Computed values

Formula, Symmetry, System, Method, Remark, Mean electron effective mass [electron masses]
AlPS2Se2, "P1, No. 1", -, DFT-HSE06, -, 0.77
S4SeSr6Te, "C2/m, No. 12", pressurized to 2 GPa, DFT-PBEsol, doubtful, 0.38
As2O6Pb, "P-31m, No. 162", -, DFT-r2SCAN, -, 0.37
Cd2GeN4Si, "I-42m, No. 121", (001)-plane biaxial strain: -1.5%, DFT-PBEsol, -, 0.15
I2La2Pb, "R-3m, No. 166", (001)-plane biaxial strain: +0.5%, rev-vdW-DF2, doubtful: the gap is so narrow that the bands may be inverted, 0.34
C4H12F4O2Te2Ge2, "P-1, No. 2", pressurized to 4.5 GPa, r2SCAN+rVV10, -, 0.67
CGe, "P3m1, No. 156", pressurized to 2 GPa, GFN1-xTB (tight binding), -, 0.37
α-Cl6W, -, -, rev-vdW-DF2, doubtful, 1.01
ilmenite-type O3TiZn, -, "ε_[0001] = -0.5%, uniaxial", DFT-PBEsol, doubtful, 3.25
K2NiF4-type Ca2GeO4, -, (100)-plane biaxial strain: +1.5%, SCAN, -, 0.42
AlNbO6Sr2, "P4/mmm, No. 123", -, mBJ, -, 0.52
C2N2O6S2, C2/c, at 3 GPa, rVV10, -, 2.51